Calculated properties

Formula	Case	Method	Remark	Principal component of A(¹⁷⁷Hf) with the smallest absolute value [MHz]	Intermediate-magnitude principal value of the ¹⁷⁷Hf hyperfine tensor [MHz]	Largest-magnitude principal value of the ¹⁷⁷Hf hyperfine tensor [MHz]
baddeleyite-type hafnium oxide	N_O-Cu_i associate, charge -1, spin 1/2, on the O site with 4 Hf at a mean 2.20 Å, about C1 symmetry, nucleus: Hf with 7 O at 2.03 to 2.29 Å, 4.3 Å from the atom with the most spin	HSE06	hardly checked against measurements for such a metal; this charge is never the stable one; the orbital term is left out, and may be large; the isotropic part lacks core polarization	37.4	38.1	41.4